According to r2SCAN+SOC, a Sn atom occupying an In lattice site in PdCu4In (F-43m) (substituted fraction x = 1/4) has a DOS within ~0.4 eV of E_F of 0.351 states/eV per atom.